DFT results

| Crystal | Symmetry | Theory | D(E) averaged from about 0.4 eV below to about 0.4 eV above EF [states/eV per atom] |
|---|---|---|---|
| TaNbCN | P-1, triclinic | DFT (r2SCAN) | 0.284 |